Simulation summary

Calculations on vacancy-assisted platinum migration in NbSi<sub>2</sub> [P6<sub>2</sub>22] (on Nb's site, paired with a vacancy of Nb) with r²SCAN (remark: not checked against measurements; an upper bound; activation energies built on it missed their lab check) yield an activation energy for migration in the [001] direction of 4.92 eV, an upper bound on the migration barrier for three-dimensional diffusion of 5.17 eV and a highest transition-state energy among the impurity hops, referenced to the ground-state impurity–vacancy complex of 3.72 eV.
Calculations on In migration by the vacancy mechanism in ZrB2 [P6/mmm] (on Zr's site, paired with a vacancy of Zr) with r²SCAN (remark: not checked against measurements; activation energies built on it missed their lab check) yield a migration barrier within the (001) plane of 5.19 eV, an upper bound on the migration barrier for three-dimensional diffusion of 8.51 eV and a highest transition-state energy among the impurity hops, referenced to the ground-state impurity–vacancy complex of 0.81 eV.